Calculated properties

Formula & Space group & Method & Cell parameter a [Å] & Lattice parameter b [Å] & Lattice parameter c [Å] & Conventional unit cell angle β [degrees] \\
\hline
monoclinic Ag4Cr3MnO8 & C2/m, No. 12 & PBE+U & 12.90 & 6.081 & 5.369 & 105.3 \\